DFT results

| Crystal | Symmetry | Case | Functional | Work function [eV] |
|---|---|---|---|---|
| CrNNb | P4/nmm | (101) surface plane, 11.1 Å thick film | HSE06 | 4.10 |
| BaGePd | P2₁3 | (001) surface plane, 10.1 Å thick film | r2SCAN+D3(BJ) | 3.00 |